Computed values

At the ωB97X-D3(BJ) level, gaseous TeCl(NHtBu)⁻ (doublet, anion of: (tert-butylamido)chlorotellurium) shows a d(Te–Cl) of 2.799 Å, a d(Te–N) of 2.077 Å and an angle Cl-Te-N of 160 degrees.